Crystal	Case	Functional	Remark	Result
bixbyite Gd2O3 (110) grown on B3 AlSb (110)	-	r2SCAN+rVV10	-	work of separation (WoS) 0.80 J/m2; d_min (film–substrate) 1.77 angstrom; interfacial dipole -1.91 eV
4H-SiC (0001) covered by YSb	-	r2SCAN meta-GGA	-	interface energy E_int 1.70 J/m2
interface of Ca0.5Pb0.5Sn0.75Ti0.25O3 with KNb0.25Ta0.75O3, strained to KNb0.25Ta0.75O3 (001)	-	a dielectric-dependent hybrid + spin-orbit coupling	-	VBM of the first layer relative to the second layer 0.829 eV; calculated band gap E_g of the first layer 3.773 eV; calculated band gap E_g of the second layer 3.450 eV
tetragonal TaO2 (110) grown on rhombohedral KSmS2 (0001)	-	r2SCAN+rVV10	this method failed a lab check: work of separation	work of separation (WoS) 0.40 J/m2
trigonal boria-structured B2O3 (01−11) with a Sn (100) overlayer	-	r2SCAN+rVV10	this method failed a lab check: a work of adhesion's change between two substrates	interfacial cleavage energy 0.22 J/m2; adhesion work (no more than twice the surface energy of the metal) 0.22 J/m2; Young–Dupré contact angle 129 °
Zn incorporated on Ge or Si sites at the boundary between the Ge layer and the underlying Si(110)	1.59×10¹⁴/cm²	HSE06 hybrid DFT	-	segregation energy from bulk Si -0.92 eV; segregation energy from bulk Ge 0.10 eV; impurity energy in bulk germanium relative to bulk silicon -1.02 eV
P in place of Ge or Si at the interface of NiSi0.5Ge0.5(010) on Si0.5Ge0.5(001)	1.62×10¹⁴ per cm²	HSE06 hybrid DFT	the reference site may not be converged; an idealized interface; the same calculation in r2SCAN failed its lab check	E_seg (relative to bulk Si0.5Ge0.5) -1.07 eV; E_seg (relative to bulk NiSi0.5Ge0.5) -0.32 eV; energy of partitioning from Si0.5Ge0.5 into NiSi0.5Ge0.5 -0.74 eV
Fe(110) on O-ended PdCoO2(0001) (delafossite structure)	-	r2SCAN+rVV10	-	interfacial cleavage energy 4.18 J/m2; adhesion work (no more than twice the surface energy of the metal) 4.18 J/m2; Young–Dupré contact angle 62 °; interfacial separation 1.74 angstrom